## monoclinic ZrO2 (space group P21/c), S on O's site, charge -1, spin 1/2, on the O site with 3 Zr at a mean 2.09 Å, about C1 symmetry, nucleus: Zr with 7 O at 2.07 to 2.28 Å, 3.17 Å from the atom with the most spin
HSE06 results
remark: hardly checked against measurements for such a metal; much of the isotropic part may be the PAW potential's error; the isotropic part is numerically unsure by about 3 MHz; the orbital term is left out, and may be large; the isotropic part lacks core polarization
smallest-magnitude principal value of the ⁹¹Zr hyperfine tensor: 17.4 MHz
⁹¹Zr principal hyperfine coupling constant of intermediate magnitude: 33.6 MHz
largest-magnitude principal value of the ⁹¹Zr hyperfine tensor: 39.9 MHz

## ordered Hf0.5Zr0.5O2 (space group Pc), complex formed by a Sc-for-Hf substitution and a Si-for-Hf substitution (Sc_Hf–Si_Hf), polar orthorhombic phase, Hf and Zr in alternate (001) planes, charge 0, spin 1/2, about C1 symmetry, nucleus: Zr with 7 O at 2.01 to 2.50 Å, 2.5 Å from the atom with the most spin
HSE06 results
remark: a lower, rearranged state exists; the isotropic part is numerically unsure by about 3 MHz; the isotropic part lacks core polarization
smallest-magnitude principal value of the ⁹¹Zr hyperfine tensor: 1.69 MHz
⁹¹Zr principal hyperfine coupling constant of intermediate magnitude: 2.68 MHz
largest-magnitude principal value of the ⁹¹Zr hyperfine tensor: 2.82 MHz

## monoclinic HfO2 (space group P21/c), complex formed by a S-for-O substitution and a Zr-for-Hf substitution (S_O–Zr_Hf), charge -1, spin 1/2, on the O site with 3 Hf at a mean 2.08 Å, about C1 symmetry, nucleus: Zr with 6 O at 2.18 to 2.28 Å and 1 S at 2.40 Å, part of the defect and with the most spin
HSE06 results
remark: hardly checked against measurements for such a metal; much of the isotropic part may be the PAW potential's error; the isotropic part is numerically unsure by about 3 MHz; the orbital term is left out, and may be large; the isotropic part lacks core polarization
smallest-magnitude principal value of the ⁹¹Zr hyperfine tensor: 58.0 MHz
⁹¹Zr principal hyperfine coupling constant of intermediate magnitude: 81.8 MHz
largest-magnitude principal value of the ⁹¹Zr hyperfine tensor: 108 MHz